| formula | space group | system | method | remark | result |
|---|---|---|---|---|---|
| Sc3NiAu2 | P4/mmm, tetragonal | cadmium at the gold position, substituted fraction x = 1/8 | HSE06 | doubtful | substitution energy 1.15 eV |
| MoPAs | C2/m | neutral Mo-on-As antisite, 36-atom cell, from the pure elements | r²SCAN | - | energy of formation 2.27 eV |
| PtNiCu6 (010) | C2/m, monoclinic | 3.6 Å slab | SOGGA | - | workfunction 4.88 eV |
| Nb6CS7 | P1, triclinic | dopants close together | GFN1-xTB (tight binding) | doubtful: it includes the strain energy of another functional's geometry | pair interaction energy E_int (negative values indicate attraction) 0.158 eV |
| CsUCuSe3 | Cmcm | neutral Cu-on-U antisite, 36-atom cell | PBEsol | - | avg. 1NN radial relaxation around the defect (+ outward, − inward) -0.075 Å; greatest distance moved by any host atom 0.164 Å |
| cesium bisulfide (CsHS) | I4/m, tetragonal | (101) slab, 12.0 Å slab | r²SCAN | - | ionisation energy 4.62 eV |
| L12 NbRu3 | Pm-3m, cubic | aluminum at the niobium position, 25% Al-doped | HSE06 | - | mean density of states in a window of roughly ±0.4 eV centred on EF 0.815 states/eV per atom |
| W5As4 | - | (110) surface slab, around 14 angstroms thick, outermost arsenic swapped out for antimony | PBEsol | - | mean density of states in a window of roughly ±0.2 eV centred on EF 0.570 states/eV per atom |
| Ba2MgBiO6 | Fm-3m, cubic | - | r²SCAN | - | length of lattice vector a 8.344 Å |
| LaIrRhSb2 (100) | P4/nmm, tetragonal | 4.6 Å slab | r²SCAN | - | mean density of states in a window of roughly ±0.2 eV centred on EF 0.335 states/eV per atom |
| Ba4SbAs3 | P1, triclinic | - | PBEsol | - | formation energy -1.01 eV atom⁻¹ |
| Sn2Se3 | Pnma | (001) surface, 14.3 Å film | MS1 | - | electron affinity χ 4.58 eV |
| scheelite-type UGeO4 | - | - | r²SCAN | - | largest single-site spin moment (m_max) 1.983 μB |
| HfZrCoNi (110) | Amm2, orthorhombic | 5.0 Å slab | PET-OMat-S (machine-learned potential) | - | surface energy σ 1.57 J/m² |
| Ti4GaC2 | Cmcm | neutral Ga-on-Ti antisite (14-fold site), 42-atom cell | r²SCAN-L | - | mean density of states in a window of roughly ±0.4 eV centred on EF 0.518 states/eV per atom |
| Ti4Ni3 | R-3, rhombohedral | hafnium at the titanium position (site 1 of 3), substituted fraction x = 1/16 | HSE06 | - | mean density of states in a window of roughly ±0.4 eV centred on EF 0.721 states/eV per atom |
| Zr5Pb3Sb | P6_3/mcm, hexagonal | magnesium at the lead position, substituted fraction x = 1/12 | r²SCAN+SOC | doubtful: it includes the strain energy of another functional's geometry | substitution energy 1.43 eV |
| HfPtSi | Pnma, orthorhombic | - | optPBE-vdW | - | calculated highest occupied to lowest unoccupied eigenvalue gap 0.000 eV |
| Sr3Mg3Ga8 | C2/m | - | PBEsol | - | mean density of states in a window of roughly ±0.4 eV centred on EF 0.314 states/eV per atom |
| AuCu4 | C2/m, monoclinic | neutral vacant copper site, 30-atom host supercell, Au-rich regime | PBEsol | doubtful: it relaxed to a cell whose proportions differ from the given one's by over 8% | energy of formation 1.00 eV |
| La5RuTe4 | - | (001) film, about 10 Å thick (on the ordered crystal's own axes), with Fe for the outermost Ru | PBEsol | - | workfunction 3.35 eV |
| Hf3SnS8 | P2/m, monoclinic | atomically thin sheet, 1 layer thick | rVV10 | - | electron affinity χ 5.79 eV |
| Cu4TeSeS2 | P1, triclinic | - | r²SCAN | - | formation energy -0.09 eV atom⁻¹ |
| La6Ir2CoAu | R3, rhombohedral | palladium at the gold position, substituted fraction x = 1/4 | r²SCAN+SOC | - | substitution energy 0.02 eV |
| V2W5 | C2/m | (001) surface, 6.9 Å film | r²SCAN+SOC | - | workfunction 3.94 eV |
| Ge4Si11C | Cm, monoclinic | neutral vacant silicon site (site 7 of 11), 32-atom supercell | r²SCAN | - | mean density of states in a window of roughly ±0.4 eV centred on EF 0.146 states/eV per atom |
| HfZrSeTe3 | Cm, monoclinic | - | r²SCAN+D3(BJ) | - | mean density of states in a window of roughly ±0.2 eV centred on EF 0.125 states/eV per atom |
| Sc12InAl3 | P4/mmm, tetragonal | - | HISS | - | mean density of states in a window of roughly ±0.4 eV centred on EF 1.073 states/eV per atom |
| Ir2Ni2Cu2AlGa5 | I4mm, tetragonal | - | SevenNet-0 (machine-learned potential) | doubtful: it relaxed to a cell whose proportions differ from the given one's by over 8% | highest zone-center phonon frequency of the computed cell 301.2 cm^-1; ΔE_mix vs. P4mm IrNiCuAl3 and P4mm IrNiCuGa3 16.71 meV atom⁻¹ |
| WMo3Se6Te2 | Imm2 | neutral W-on-Se antisite (site 1 of 3), 24-atom cell | rVV10 | doubtful: it relaxed to a cell whose proportions differ from the given one's by over 8% | total magnetization of the cell 0.167 μB; largest single-site spin moment (m_max) 0.069 μB |
| Sc2TeS (11-20) | P6_3/mmc, hexagonal | 9.5 Å slab | r²SCAN | - | surface energy σ 0.95 J/m² |
| HfSb2 | I4/mcm | (101) surface, 4.5 Å film | optPBE-vdW | doubtful: it includes the strain energy of another functional's geometry | surface energy σ 0.96 J/m² |